(100) facet of LiF, ligand transfer F* + HBr → Br* + HF, which hands Br to a top Li atom (originally bonded to 5 F), periodic surface cell, 1.18 nm² in area
functional: ωB97M-V//r2SCAN+rVV10
remark: not checked against measurements
E$_{ads}$ before reaction (negative = bound): -0.21 eV
reaction energy ΔE = E(separated products) − E(separated reactants): 0.28 eV
final-state energy before desorption, relative to the separated reactants: -0.07 eV
product desorption energy: 0.34 eV